DFT results

Q: What does r²SCAN+rVV10 give for $\mathrm{Co_{P}}^{0}$ in Co1 Mo1 P2 in P6$_{3}$/mmc, #194 (32 atoms per supercell, pure elements as reference) (remark: doubtful)?
A: The formation enthalpy is 2.78 eV.

Q: What does HSE06 hybrid DFT give for Au1 Ta2 in P4/nmm, #129?
A: The calculated E$_{gap}$ is 0.00 eV.

Task: estimate the r2SCAN meta-GGA result for $\mathrm{Va_{Zr}}^{0}$ in Al1 Ga2 Zr1 in I$\bar{4}$m2, #119 (supercell of 36 atoms).
Answer: D(E) averaged from about 0.4 eV below to about 0.4 eV above E$_{F}$ 0.312 states/eV per atom

Task: estimate the DFT (PBEsol) result for a (001)-oriented surface of Cu6 Pt5 Zn1 in Immm, #71 (11.4 Å slab).
Answer: D(E) averaged from about 0.2 eV below to about 0.2 eV above E$_{F}$ 0.579 states/eV per atom

Q: What does r2SCAN meta-GGA give for $\mathrm{Se_{P}}$ (site 3 of 7) in Al2 Ga1 In4 P7 in Imm2, #44 (substitution level 1/14)?
A: The energy of substitution is 0.62 eV.

Q: What does DFT-LDA give for $\mathrm{Li_{Pd}}$ (next to 3 In and 9 Pd) in Cu1 In1 Pd2 in P3m1, #156 (with 25% lithium)?
A: The D(E) averaged from about 0.4 eV below to about 0.4 eV above E$_{F}$ is 0.467 states/eV per atom.

Q: What does DFT (PBEsol) give for In2 Nb1 O8 P1 in Amm2, #38?
A: The average volume per atom is 13.4 Å^3/atom.

Q: What does DFT-LDA give for $\mathrm{Zn_{Ca}}^{0}$ in Ca1 Si1 Zn1 in P6$_{3}$/mmc, #194 (24 atoms per supercell, pure elements as reference)?
A: The formation enthalpy is 3.02 eV.